Simulation summary

r2SCAN meta-GGA gives TiZr₁₂Mg₃ [No. 123] a compression modulus of 84 GPa.

r²SCAN+rVV10 predicts that Sn₅MnSe₆ [No. 12] has a compression modulus of 52 GPa.

r²SCAN+rVV10 gives ZrSc₂Cs₂S₆ [No. 12] a compression modulus of 44 GPa.

r2SCAN meta-GGA gives Ir₄Mg₇La₃ [No. 12] a compression modulus of 76 GPa.

r2SCAN meta-GGA predicts that Sc₄PSeS₂ [No. 10] has a compression modulus of 98 GPa.

r²SCAN+rVV10 predicts that C11H17NO9Zn [P1] has a compression modulus of 21 GPa.

r²SCAN+rVV10 predicts that Sn5SbTe4 [I4/mmm] has a compression modulus of 48 GPa.

r2SCAN meta-GGA predicts that Ga₄CuMnSc₂ [No. 38] has a compression modulus of 95 GPa.

r2SCAN meta-GGA gives MgB12C2 [Imma] a compression modulus of 234 GPa.

r2SCAN meta-GGA gives ErSeO₃F [No. 14] a compression modulus of 75 GPa.

r2SCAN meta-GGA predicts that NiAuSn4 [P4/mmm] has a compression modulus of 81 GPa.

r2SCAN meta-GGA predicts that TiMnRuAl [F-43m] has a compression modulus of 135 GPa.

r2SCAN meta-GGA gives CuPd₃Ca₂Ge₄ [No. 115] a compression modulus of 96 GPa.

r2SCAN meta-GGA predicts that LaScPt [P4/nmm] has a compression modulus of 79 GPa.

r2SCAN meta-GGA gives GaNi₉Ti₂ [No. 123] a compression modulus of 211 GPa.

r2SCAN meta-GGA predicts that Pt₂Mg₉Ba [No. 141] has a compression modulus of 48 GPa.